With rev-vdW-DF2, we obtain for Ti in place of one Si atom in the top plane of the Si-terminated tetragonal MoSi2(112) surface a vertical position of Ti above the clean surface's outermost atoms of 0.10 angstrom, a Ti offset from the lattice site of 0.20 angstrom, a shortest Ti–Mo distance of 2.53 angstrom, a shortest Ti–Si distance of 2.59 angstrom, a Bader effective charge of Ti of 1.07 e and a maximum displacement of the host atoms of 0.16 angstrom.
Calculations on the etch step XeF2(g) → F (on 1 Ir) + XeF (near the surface, with no covalent bond to it) (XeF2 breaking its Xe-F bond) on bare IrO2(110) (1.20 nm² cell) with r²SCAN+rVV10 yield a zero-point energy correction to the reaction energy, from separated reactants to product of 0.04 eV.